When Na2PdNpO6 (R-3) is calculated with DFT-r2SCAN, the conduction-band effective mass is 5.20 m0. When DyHoMgS<sub>4</sub> (Imma, No. 74) is calculated with DFT-r2SCAN, the conduction-band effective mass is 0.47 m0. When K<sub>2</sub>RuW<sub>3</sub>O<sub>12</sub> (R-3m, No. 166) is calculated with DFT-r2SCAN, the conduction-band effective mass is 1.90 m0. When Ba3AsN (Pnma) is calculated with r²SCAN+rVV10, the conduction-band effective mass is 0.73 m0. When Fr2RbLaF6 (Fm-3m) is calculated with DFT-r2SCAN, the conduction-band effective mass is 0.45 m0. We ran r²SCAN+rVV10 on C10H21Br2N3 (P21) and found that its conduction-band effective mass is 5.20 m0. We ran r²SCAN+rVV10 on Cs2TlTcCl6 (Fm-3m) and found that its conduction-band effective mass is 8.30 m0. When C<sub>14</sub>H<sub>13</sub>N<sub>3</sub>O<sub>4</sub>S<sub>2</sub> (P-1, No. 2) is calculated with r²SCAN+rVV10, the conduction-band effective mass is 3.60 m0. When K7O2BrCl2 (I4/mmm) is calculated with r²SCAN+rVV10, the conduction-band effective mass is 0.50 m0. When Mn<sub>2</sub>NbO<sub>3</sub>(PO<sub>4</sub>) (Cm, No. 8) is calculated with r²SCAN+U, the conduction-band effective mass is 7.70 m0. When AuPF<sub>6</sub> (Fm-3m, No. 225) is calculated with DFT-r2SCAN, the conduction-band effective mass is 0.74 m0. When Na<sub>2</sub>PbHfCl<sub>8</sub> (P2/m, No. 10) is calculated with r²SCAN+rVV10, the conduction-band effective mass is 1.90 m0.